{"formula": "bare Pt(111) slab", "case": "one impact of a neutral 14.3 eV Xe atom, incident at 45° from the normal, on a line that passes 1.09 Å from Pt at the top and 1.00 Å from Pt at the top, slab at 0 K, depths below the host's highest atom, negative above it", "xc": "r²SCAN molecular dynamics", "remark": "one trajectory, not a mean", "projectile's kinetic energy 1.3 fs into the simulation [eV]": 14.35, "projectile's kinetic energy 16.5 fs into the simulation [eV]": 14.39, "projectile's kinetic energy 30.6 fs into the simulation [eV]": 14.41, "projectile's kinetic energy 44.8 fs into the simulation [eV]": 14.29, "projectile's kinetic energy 59 fs into the simulation [eV]": 13.84, "projectile's kinetic energy 73.7 fs into the simulation [eV]": 11.71}
{"formula": "rearranged amorphous Si₃N₄ with NH₂ and NH groups", "case": "one impact of a neutral 25 eV Ar atom, incident along the normal, aimed at a point 0.1 Å from the highest Si atom, on a line that passes 0.60 Å from H 0.7 Å above the top and 0.66 Å from N at the top, slab at 0 K, depths below the host's highest atom, negative above it", "xc": "r²SCAN molecular dynamics", "remark": "the total energy wasn't well conserved; one trajectory, not a mean; a learned potential made the glass", "projectile's kinetic energy 1.2 fs into the simulation [eV]": 25.01, "projectile's kinetic energy 7.1 fs into the simulation [eV]": 24.93, "projectile's kinetic energy 13 fs into the simulation [eV]": 23.94, "projectile's kinetic energy 19 fs into the simulation [eV]": 19.15, "projectile's kinetic energy 24.1 fs into the simulation [eV]": 12.80, "projectile's kinetic energy 26.5 fs into the simulation [eV]": 10.27}